DFT results

B2GP-PLYP-D3(BJ)//ωB97X-D3(BJ) run on the gas-phase dissociative ionization e⁻ + FeCl2(CO)4 → FeCl2(CO)3 + CO⁺ + 2 e⁻ (remark: not checked against measurements; a ground state's spin is unsure) finished: thermochemical threshold at 0 K = 14.84 eV
LAK on r2SCAN geometries run on In-Ga-O in the amorphous phase (In:Ga at. ratio 1:1), Ga atom (bonded to 5 O at 1.86 to 2.04 Å), melt-quench model no. 4, without defects (remark: such values missed their lab check; a learned potential made the glass) finished: ⁷¹Ga quadrupolar coupling constant C_Q = 6.8 MHz
r2SCAN on r2SCAN+rVV10 geometries run on bare CoSi2(111) slab whose topmost trilayer is Si–Co–Si, surface Co atom (bonded to 7 Si, and to Cl of the adsorbate; 0.5 Å below the adsorbate-free surface's top heavy atom) beside reacted SiMe2Cl2 (split into C2H6ClSi (on Co) and Cl (on Co and Si)), θ = 0.91 nm⁻² (remark: other products may be lower) finished: Co Bader charge (ground state) = -0.76 e, Bader charge on core-ionised Co, counting the hole's positive charge = -0.52 e
B2GP-PLYP-D3(BJ)//ωB97X-D3(BJ) run on gas-phase dissociative electron attachment e⁻ + IrCp(CO)2 → Ir(CO)2⁻ + Cp (remark: not checked against measurements) finished: thermochemical threshold at 0 K = 2.02 eV
DFT-HSE06 run on beta-Ga2O3 (space group C2/m), Bi on Ga's site, on the 4i site with 6 O neighbours at a mean 2.00 Å (remark: a further charge may be stable) finished: most positive thermodynamically stable charge state = 2 e, lowest thermodynamically stable charge state = 0.00 e
DFT-PBEsol run on N at the Σ3 (112)[1-10] symmetric tilt grain boundary of bcc Mo, A = 0.73 nm² per solute (remark: the same calculation in r2SCAN missed its lab check) finished: segregation energy at the most stable site, relative to an interstitial site in bulk Mo (negative = favorable segregation) = -1.44 eV
harmonic transition-state theory on optB88-vdW//rev-vdW-DF2 run on the reaction SiH2F2* → SiH2F* + F* on Si-terminated Mo3Si(110) (remark: the same calculation in rev-vdW-DF2 missed its lab check on barriers) finished: log10(kf/s⁻¹) at 200 °C = 5.3, log10(kf/s⁻¹) at 300 °C = 6.6, log10(kf/s⁻¹) at 400 °C = 7.5, base-10 logarithm of the per-site reverse rate constant in s⁻¹ at 300 °C and unit coverages = 9.6, log₁₀ of the surface reaction probability per collision from the gas phase at 300 °C = -0.1
r2SCAN-D4//rev-vdW-DF2 run on solid Zr(C14H25N2)2(NMe2)2 (C14H25N2 has SMILES CC(=NC1CCCCC1)[N-]C1CCCCC1), P21/c phase, molecular solid, 4 formula units in each primitive cell (remark: the same calculation in rev-vdW-DF2 missed its lab check on differences between like compounds) finished: static-lattice sublimation energy = 155.2 kJ/mol, sublimation enthalpy at 298 K, estimated as the static lattice energy magnitude minus 2RT = 150.2 kJ/mol, D4 dispersion contribution to the static sublimation energy = 116.2 kJ/mol
DFT-r2SCAN run on amorphous InGaZnO_x (In/Ga/Zn molar ratio 1/3/6), Ga atom (bonded to 4 O; 3.99 Å from the defect) at interstitial H (charge +1; as a hydroxyl; nearest metals Zn at 2.4 Å, Ga at 2.4 Å, Ga at 2.5 Å, Ga at 2.5 Å and Zn at 2.6 Å) (remark: not checked against measurements; a learned potential made the glass; includes a lasting rearrangement of the glass; without the cell's charged background, about 0.2 eV higher per unit of positive charge; with the core hole its sign may differ) finished: initial-state Ga 1s core-level binding energy shift relative to the Ga average in the defect-free film = 0.17 eV, Ga 1s binding energy shift without final-state effects, relative to the same atom in the absence of the defect = -0.09 eV
r2SCAN + T-matrix and Boltzmann transport run on ZnInGaO4 (space group R3m), Au at the Zn position, modeled as ordered, q = +1 defects at 1E20/cm³, no phonon scattering by electrons or holes (remark: this method missed its lab check on dopants that give free carriers; the defect's scattering is probably a little low; the real, disordered material conducts heat much less well) finished: phonon thermal conductivity normal to the c-axis at room temperature = 18.4 W m-1 K-1, lattice thermal conductivity along the c axis at room temperature = 15.5 W m-1 K-1
binary-encounter-Bethe (BEB) theory on Hartree-Fock orbitals with an ωB97M-V threshold run on gaseous APTES, name: (3-aminopropyl)triethoxysilane (remark: not checked against measurements) finished: electron-impact ionisation rate coefficient for Maxwellian electrons at kT = 2 eV = 4.5e-16 m³/s, electron-impact ionisation rate coefficient for Maxwellian electrons at kT = 3 eV = 4.2e-15 m³/s, electron-impact ionisation rate coefficient for Maxwellian electrons at kT = 5 eV = 3.2e-14 m³/s, electron-impact ionisation rate coefficient for Maxwellian electrons at kT = 10 eV = 1.9e-13 m³/s
scalar-relativistic r2SCAN run on bromine–niobium neutral-atom pair in isolation, lowest-energy electronic solution found finished: highest occupied orbital eigenvalue εH at 1.3 Å = -4.07 eV, highest occupied orbital eigenvalue εH at 1.4 Å = -4.16 eV, highest occupied orbital eigenvalue εH at 1.5 Å = -4.12 eV, highest occupied orbital eigenvalue εH at 1.6 Å = -4.05 eV, highest occupied orbital eigenvalue εH at 1.8 Å = -3.26 eV, highest occupied orbital eigenvalue εH at 2 Å = -3.60 eV
r2SCAN+rVV10 run on shorted Hf0.5Zr0.5O2-based FeCAP (Pca21 phase, (111) orientation) with VN(111) electrodes terminated by vanadium, single-domain ordered-alloy slab with 6 cation planes, rock-salt-structured VN strained to match it, abrupt contacts, P = 0 for cubic fluorite (remark: this method missed its lab check; the electrode is strained by up to 6.9%; an electrode reconstructed; includes any change in the interface's bonding) finished: ΔφBn on switching P from pointing toward the electrode to pointing away from it = 0.10 eV, switching-induced shift of the electron injection barrier, extrapolated to a thick film (P away from minus toward the electrode) = 0.10 eV, effective screening length λ = 0.014 Å
HSE06-D3(BJ)//r2SCAN+rVV10 run on a-HfO2 (6.7 OH/nm²), reaction O-H* + Hf(NEtMe)4 → O-Hf(NEtMe)3* + HNEtMe (Hf(NEtMe)4 = tetrakis(ethylmethylamido)hafnium) at a full inhibitor layer of trimethoxy(propyl)silane (bound by Si(nPr)(OMe)3 + H* → SiC5H13O2* + CH4O; 2.5 per nm²), less one molecule per cell,, supercell area of 1.19 nm² (remark: not checked against measurements; one patch of a glass that a learned potential made) finished: ETS relative to the separated reactants = 0.37 eV, shift of the transition-state energy by the inhibitor, inhibited less uninhibited surface, each at its best site = 2.56 eV, final-state energy with products adsorbed, relative to reactants at infinite separation = -0.73 eV, reaction energy including product desorption, relative to the separated reactants = -0.70 eV
scalar-relativistic CCSD(T) run on an isolated pair of neutral Mg and Ta atoms, lowest electronic state found, classical scattering by the repulsive part of the potential, by centre-of-mass energy (remark: not checked against measurements; less sure, as one determinant describes the pair poorly) finished: diffusion cross section at 100 eV = 3.83 Å², diffusion cross section at 300 eV = 2.23 Å², diffusion cross section at 1000 eV = 1.13 Å², diffusion cross section at 3000 eV = 0.572 Å²
rev-vdW-DF2 run on single Ge_Rh defect on a site 0.7 Å under the stepped (211) surface of Rh (remark: this method missed its lab check on pure metals) finished: formation energy of substitutional Ge on the Rh site (referenced to the elemental solids) = -1.78 eV, segregation energy relative to the equivalent site 4.5 Å below the surface (negative if this site is favored) = -1.25 eV
ωB97X-D3(BJ) run on gas-phase reaction Mo(CO)5 + SiF(OH)(OSiH3)2 → MoH(OSiF(OSiH3)2)(CO)5, second reactant: a molecular model of a silanol beside a fluoride; surface modeled: silica (remark: the product's new H bridges the metal and a ligand's carbon) finished: q(Mo) (Hirshfeld, product) = 0.35 e
r2SCAN-D4//rev-vdW-DF2 run on gaseous Ta2Br10 in the saturated vapor over solid Ta2Br10, C2/m phase, molecular solid, 3 formula units in each primitive cell (remark: the same calculation in rev-vdW-DF2 missed its lab check on differences between like compounds; melting and decomposition are ignored) finished: vapor mole fraction yi at P_sat = 1 Torr = 2.9e-05
RPBE run on interstitial S at the asymmetric 52.2° grain boundary (3 -4 0)/(2 -11 10) (Σ75) in fcc Cu, site ranked 45 of 62 from the most stable by a learned potential, 1.04 solute atoms per nm² (remark: not checked against measurements; the solute changed the boundary's structure) finished: impurity segregation energy from the most stable site in the copper bulk (negative if the impurity is bound) = -0.21 eV
LC-ωPBE-D3(BJ)/SMD//B3LYP-D4 run on reaction H2SO4 + W(O)2(OH)(OW(O)2(OH)) → W(O)2(OH)(OS(O)2(OH)) + W(O)2(OH)2 in aqueous solution, 1 M undissociated species in pure water, implicit solvent only (remark: checked against only a few measurements) finished: reaction free energy at 25 °C = 26.7 kJ/mol
r2SCAN with HSE06 band edges run on Cu2O (space group Pn-3m), F on O's site (remark: a charge may not be stable; this method missed its lab check) finished: most positive thermodynamically stable charge state = 1 e
scalar-relativistic LDA run on boron–sodium neutral-atom pair in isolation, head-on approach along the lowest potential curve found, at the stated c.m. energy (remark: not checked against measurements) finished: distance of closest approach r0 at E = 1 eV = 1.663 Å, distance of closest approach r0 at E = 3 eV = 1.461 Å, distance of closest approach r0 at E = 10 eV = 1.131 Å, distance of closest approach r0 at E = 30 eV = 0.840 Å, distance of closest approach r0 at E = 100 eV = 0.599 Å, distance of closest approach r0 at E = 300 eV = 0.4145 Å
DFT-r2SCAN run on In-Ga-O in the amorphous phase (In:Ga at. ratio 1:5), O atom (bonded to 3 Ga; 2.79 Å from the defect) at interstitial H (charge -1; as H on metal; nearest metals Ga at 1.6 Å, In at 2.5 Å, Ga at 3.0 Å, Ga at 3.2 Å and Ga at 3.5 Å) (remark: not checked against measurements; a learned potential made the glass; usually not the lowest form at this charge; without the cell's charged background, about 0.2 eV higher per unit of positive charge; with the core hole its sign may differ) finished: initial-state O 1s core-level binding energy shift relative to the O average in the defect-free film = 0.45 eV, O 1s binding energy shift without final-state effects, relative to the same atom in the absence of the defect = -0.21 eV
harmonic free energies on rev-vdW-DF2 run on NH3 adlayer on the N/Ti-terminated TiN(100) surface, A = 1.07 nm² (remark: not checked against measurements; rough, and ignores reactions) finished: equilibrium coverage at 200 °C and 10 Pa NH3 = 0.0 per nm², equilibrium coverage at 300 °C and 10 Pa NH3 = 0.0 per nm², equilibrium coverage at 400 °C and 10 Pa NH3 = 0.0 per nm²
DD-RSH-CAM run on tetragonal PbTiO3, Hf at the Ti position finished: nearest-neighbour Hf–O distance, charge state 0 = 1.91 Å, displacement of Hf from the lattice site in charge state 0 = 0.03 Å
PBE0-D3(BJ)/SMD//B3LYP-D4 with no outer waters run on aqueous conversion of [Nb(O2)2(OH)(H2O)3] (distorted dodecahedral, singlet, ligand bound by 4 O) to [Nb(HO2)(O2)(OH)2(H2O)2] (pentagonal bipyramidal, singlet, ligand bound by 3 O, protonated at O), balanced by liquid water; ligand, in any protonation state: peroxide (remark: not checked against measurements) finished: standard Gibbs free energy change at 25 °C = 13.5 kJ/mol
scalar-relativistic r2SCAN run on silicon–rhenium neutral-atom pair in isolation, most stable electronic state found within the spin-unrestricted approach finished: net unpaired electron count at an internuclear distance of 2 Å = 3
DD-PBE0 run on amorphous indium gallium zinc oxide (In:Ga:Zn = 3:1:2 in atomic ratio) with interstitial hydrogen (remark: a learned potential made the glass; the activation energy is too high, to judge by measurements) finished: standard deviation among samples of the long-range migration barrier measured from the deepest site, charge +1 = 0.17 eV
r2SCAN+rVV10//rev-vdW-DF2 run on surface reaction CH3CC(ads) → CH2CC(ads) + H(ads) on ScSi(010) with mixed Sc/Si termination (c < a < b) (remark: the same calculation in rev-vdW-DF2 missed its lab check) finished: energy barrier for the surface reaction from the adsorbed initial state = 0.86 eV
CCSD(T)//ωB97X-D3(BJ) run on the gas-phase ion-pair formation e⁻ + LaBr2(NH2) → LaBr2⁺ + NH2⁻ + e⁻ (remark: not checked against measurements) finished: thermochemical threshold at 0 K = 9.51 eV
ωB97M-V//ωB97X-D3(BJ) run on vapor-phase reaction of NiCl2(TMEDA) with SiH2Cl2 to form NiHCl(TMEDA) and SiHCl3, tmeda: tetramethylethylenediamine (remark: not checked against measurements; the saddle lies below the separated products) finished: Δ‡H at 298 K (triplet PES, referenced to separated reactants) = 36.5 kJ/mol
HISS run on H interstitial near the interface of pseudomorphic Al0.25Ga0.75N with GaN(0001), 5.0 Å into the Al0.25Ga0.75N from interface 1, the Ga face, (0001), of GaN against Al0.25Ga0.75N, bonded to 1 Ga + 1 N at charge +1, bonded to 1 Al + 2 Ga at charge -1 (remark: one site in one model; a metastable level in HSE06; the same calculation in HSE06 missed its lab check) finished: Fermi level position above the GaN VBM where the stable charge state changes between 0 and -1 = 2.35 eV